Simulation summary

The 12 O atoms (those within 4 Å of the defect) at interstitial H (charge -1; as H on metal; nearest metals Ga at 1.6 Å, Zn at 2.0 Å, Ga at 2.6 Å, Zn at 3.1 Å and In at 3.2 Å) in a-InGaZnO4 at a low density of 5.53 g/cm³ was studied in r2SCAN (remark: not checked against measurements; a learned potential made the glass; usually not the lowest form at this charge; without the cell's charged background, about 0.2 eV higher per unit of positive charge), where its mean initial-state chemical shift in O 1s binding energy with respect to the same sites in the defect-free host equals -0.20 eV.
Within r2SCAN, the 14 O atoms (those within 4 Å of the defect) at an O vacancy holding one H (charge -1; as H on metal; the missing O was bonded to 3 In and 1 Ga; nearest metals Ga at 2.3 Å, In at 2.3 Å, In at 2.4 Å, In at 2.5 Å and Zn at 3.1 Å) in amorphous In-Ga-Zn oxide (In:Ga:Zn = 1:2:1) (remark: not checked against measurements; a learned potential made the glass; it may ionize in a larger cell; metals trap two of the electrons, and in HSE06 such forms are almost never as stable as charge +1; includes a lasting rearrangement of the glass; without the cell's charged background, about 0.2 eV higher per unit of positive charge) is found to have a mean initial-state chemical shift in O 1s binding energy with respect to the same sites in the defect-free host of -0.14 eV.